## ZrRhAl$_2$ (P4/mmm), In substitutional on Al, 1-in-16 replacement
r2SCAN meta-GGA results
density of electronic states g(E) within roughly 0.4 eV on either side of the Fermi level: 0.543 states/eV per atom

## Fe$_6$Co$_4$PtNi (P4mm), Ir substitutional on Co (site 1 of 4), with 25% iridium
GGA-PBEsol results
remark: doubtful: it relaxed to a cell whose proportions differ from the given one's by over 8%
density of electronic states g(E) within roughly 0.4 eV on either side of the Fermi level: 1.059 states/eV per atom
spin polarization near E$_F$: -39.86 %
cell spin magnetic moment: 21.57 μB
highest spin moment of any atom: 2.822 μB

## Au$_5$AgSb (P4/mmm), As substitutional on Sb, 1-in-4 replacement
GGA-PBEsol results
density of electronic states g(E) within roughly 0.4 eV on either side of the Fermi level: 0.367 states/eV per atom

## MgZr$_6$Sn (P$\bar{6}$m2)
HSE06 hybrid DFT results
density of electronic states g(E) within roughly 0.4 eV on either side of the Fermi level: 0.622 states/eV per atom